| Formula | Space group | Case | Functional | Remark | ²⁹Si HFC Axx (principal value of smallest magnitude) [MHz] | Intermediate-magnitude principal value of the ²⁹Si hyperfine tensor [MHz] | Largest-magnitude principal value of the ²⁹Si hyperfine tensor [MHz] |
|---|---|---|---|---|---|---|---|
| 4H-silicon carbide | #186 | beryllium on the carbon site, 4H polytype, charge -1, spin 1/2, on the quasi-cubic site of C, about Cs symmetry, nucleus: Si with 4 C at 1.89 to 1.91 Å, 3.15 Å from the atom with the most spin | HSE | the isotropic part lacks core polarization | 2.00 | 6.08 | 7.27 |